PBEsol gives the band of the symmetric N-H stretch of NH2 bonded to Si (4 modes per cell) on Si(100)-(2×1), with one NH2 and one H on each dimer, and every NH2 on the same side of the row (1.2 nm² cell) a mean length of the stretching bonds of 1.024 Å. rev-vdW-DF2 predicts that the band of the O-H stretch of hydrogen-bonded OH bonded to Si (the lower in wavenumber of 2 such; one mode per cell) at the reacting site after the step O-H* + HfCp(NMe2)3 → O-Hf(C5H5)(NMe2)2* + HNMe2 on α-cristobalite SiO2(101) surface with 4.9 single silanol groups per nm² (1.6 nm² supercell) (remark: the product may have lower forms) has a mean length of the stretching bonds of 1.041 Å.